At the DD-r2SCAN level, a pair made of the N vacancy and a C atom occupying a Si lattice site (V_N–C_Si) in β-Si₃N₄ in P6₃/m (N site with 3 Si ligands, mean bond length 1.73 Å, net spin moment 1 μB when the charge is +2 and 0 μB when it is +1) (remark: one charge is never the lowest (negative U)) shows a transition level above valence band (+2/+1) of 1.04 eV and a transition level below conduction band (+2/+1) of 5.92 eV.